First-principles data

PbThRbCsS<sub>4</sub> (P2/m, no. 10) | B1WC | computed band gap: 2.74 eV
K2LiF3 (C2/c) | HSEsol | electron band mass: 0.60 mₑ
Mn<sub>3</sub>V<sub>6</sub>Ti<sub>2</sub>Hf (Immm, no. 71) | PET-OMat-S (machine-learned potential) | G<sub>Hill</sub>: 61.50 GPa | isotropic Young's modulus in the Voigt–Reuss–Hill (VRH) scheme: 164.9 GPa | Γ-point frequency of the computational cell's topmost phonon branch: 306.6 cm^-1 | formation energy referenced to the Immm phases of TiV<sub>2</sub>Mn and HfV<sub>2</sub>Mn: 3.502 meV atom⁻¹ | Poisson's ratio ν<sub>H</sub> in the Hill approximation: 0.340 | aggregate compressional wave velocity V<sub>P</sub>: 5.840 km/s
GaHg<sub>2</sub>AgSe<sub>3</sub>S (Cm, no. 8) | M06-2X | computed minimum direct band gap: 3.292 eV